First-principles data

Crystal; Space group; Case; Functional; Remark; Result
rutile SnO2; P42/mnm; Nb on Sn's site; DD-RSH-CAM; "a further charge may be stable; this method missed its lab check"; "highest stable charge 1 e; lowest stable charge 0.00 e"
RhSi; Pnma; jump of one host Rh atom into a neighboring Rh vacancy, 3.01 Å jump with fractional vector 0, -0.5, 0.4; r2SCAN meta-GGA; not checked against measurements; energy barrier 3.34 eV
polar orthorhombic (Pca21) ZrO2 with Y on 6.25% of the cation sites and Ta on 6.25% of the cation sites; -; (001) film at 0% biaxial strain, one quasi-random Zr28Y2Ta2O64 cell, uniform polarization reversal through the tetragonal structure; r2SCAN meta-GGA; not checked against measurements; "energy of the reversed state relative to the start, with the dopants left in place -3.8 meV per formula unit; spontaneous polarization (half the charge switched along c) 50.7 μC/cm²"
HfO2 (polar orthorhombic, No. 29) doped with Sc and P on 9.38% and 9.38% of the cation sites respectively; -; stress-free, one quasi-random Hf26Sc3P3O64 cell, single domain, axis 1 the long one and 3 along the polarization as counted from fluorite; r²SCAN+rVV10; not checked against measurements; "piezoelectric constant d31 -8.3 pm/V; piezoelectric constant d32 -4.5 pm/V; piezoelectric constant d15 -8.0 pm/V; piezoelectric constant d24 7.7 pm/V"
gaseous WH2Cp2; -; 10 Pa in 100 Pa of N2; unimolecular rate theory on ωB97M(2)//PBE0-D3(BJ); "the same calculation in ωB97M-V missed its lab check on main-group rates; the fastest channel needs a change of spin, so may be far slower"; "log10 of an upper bound on the total one-step unimolecular decomposition rate in s⁻¹ (100 °C) -8.7; log10 of an upper bound on the total one-step unimolecular decomposition rate in s⁻¹ (200 °C) -2.9; log10 of an upper bound on the total one-step unimolecular decomposition rate in s⁻¹ (300 °C) 0.8; log10 of an upper bound on the total one-step unimolecular decomposition rate in s⁻¹ (400 °C) 3.4; temperature at which an upper bound on the total one-step unimolecular decomposition rate reaches 0.01 s⁻¹ 220 °C"
the gas-phase ion-pair formation e⁻ + GeMe2Br2 → GeMeBr2⁻ + CH3⁺ + e⁻; -; -; PBE0-D3(BJ)//ωB97X-D3(BJ); not checked against measurements; thermochemical threshold energy at 0 K 10.31 eV
polycrystalline fcc Rh interconnect with a 2 nm non-conducting liner; -; trench twice as deep as wide, 295 K, diffuse walls, grains as long as the conductor is wide; PBEsol + a Boltzmann-Landauer line model; "not checked against measurements; some of the line model's inputs missed their lab checks"; "resistance per length (10 nm wide trench) 1350 Ω/μm; resistance per length (15 nm wide trench) 321 Ω/μm; resistance per length (20 nm wide trench) 133 Ω/μm; resistance per length (50 nm wide trench) 12.1 Ω/μm"
amorphous As2Se3; -; reaction As-Se + H2O → As-OH + H-Se of one molecule with one As-Se bond, mean over 3 typical bonds; rev-vdW-DF2 on r²SCAN+rVV10 geometries; "the same calculation in r2SCAN+rVV10 missed its lab check on reaction energies; a learned potential made the glass; at some sites the attacked bond doesn't fully break"; reaction energy (from the free gas and the empty glass, negative if favourable) 0.74 eV
In-Ga-Zn oxide (amorphous, 1:1:2 metal atomic ratio); -; "O atom (bonded to 2 In and 1 Zn; to 2 In and 2 Zn without the defect; 1.78 Å from the defect) at interstitial H (charge +1; as a hydroxyl; nearest metals Zn at 2.3 Å, In at 2.5 Å, Zn at 2.6 Å, In at 2.7 Å and Zn at 3.2 Å)"; r2SCAN meta-GGA; "not checked against measurements; a learned potential made the glass; without the cell's charged background, about 0.2 eV higher per unit of positive charge; with the core hole its sign may differ"; "initial-state O 1s binding-energy shift (relative to its element's mean in the defect-free film) 0.21 eV; initial-state O 1s binding-energy shift (relative to the same atom without the defect) 0.21 eV"
gaseous HfF4(PMe3)⁺; -; doublet, cation of: tetrafluoro(trimethylphosphine)hafnium; ωB97X-D3(BJ); -; "shortest Hf-F distance (center to ligand) 1.890 Å; longest Hf-F distance (center to ligand) 1.912 Å; Hf-P distance 3.282 Å; smallest F-Hf-F angle 105 degrees; largest F-Hf-F angle 114 degrees; smallest F-Hf-P angle 66 degrees"
isolated neutral As–Mo diatomic system; -; lowest electronic state found, relative to the separate atoms; scalar-relativistic LDA; not checked against measurements; "interaction energy (0.3 Å apart) 8723.2 eV; interaction energy (0.35 Å apart) 5847.9 eV; interaction energy (0.4 Å apart) 4050.4 eV; interaction energy (0.45 Å apart) 2923.4 eV; interaction energy (0.5 Å apart) 2140.3 eV; interaction energy (0.6 Å apart) 1126.0 eV"
RuSi; Pm-3m; free-standing 1.24 nm thick (110) film, 6 atomic layers, 300 K, current along [1-10]; PBEsol + non-self-consistent spin-orbit coupling on rescaled r²SCAN geometries; not checked against measurements; "ballistic conductance per width 6.92 G₀/nm; ballistic conductance per cross-sectional area 0.434 ×10¹⁵ S/m²; ratio to the bulk's ballistic conductance per area 1.01; ratio to the bulk's conductivity (at the same constant relaxation time) 0.725"
the gas-phase reaction B(CF3)3 → B(CF3)2 + CF3; -; -; a collision-limit estimate on r²SCAN-D4//PBE0-D3(BJ); not checked against measurements; "log10 of an upper bound on the high-pressure rate constant in s⁻¹ (200 °C) -22.8; log10 of an upper bound on the high-pressure rate constant in s⁻¹ (300 °C) -15.3; log10 of an upper bound on the high-pressure rate constant in s⁻¹ (400 °C) -10.1"
aqueous species Ce(C5H7O2)(OH)(H2O)5⁺; -; "dodecahedral, doublet, ligand bound by 2 carbonyl O; ligand, in any protonation state: acetylacetonate"; ωB97M-V/SMD//B3LYP-D4 with no outer waters; -; "lowest Wiberg bond order from Ce to the ligand's carbonyl O 0.35; highest Wiberg bond order from Ce to the ligand's carbonyl O 0.39; Wiberg bond order from Ce to hydroxide 0.85; lowest Wiberg bond order from Ce to water 0.25; highest Wiberg bond order from Ce to water 0.27"
ZrO2 (polar orthorhombic Pca2₁) doped with Mg on 6.25% of the cation sublattice and charge-balanced by vacancies on 3.12% of O sites; -; (001) film at +2% biaxial strain, one quasi-random Zr30Mg2O62 cell; r²SCAN+rVV10; not checked against measurements; "lattice constant a 5.344 Å; lattice constant b 5.168 Å; lattice constant c 5.039 Å"
gaseous LuOCl; -; name: chlorooxolutetium; PBE0-D3(BJ)//ωB97X-D3(BJ); not checked against measurements; "vertical ionization energy 9.08 eV; adiabatic ionization energy 8.63 eV; vertical electron affinity 1.63 eV; adiabatic electron affinity 1.72 eV; anion vertical detachment energy 1.80 eV"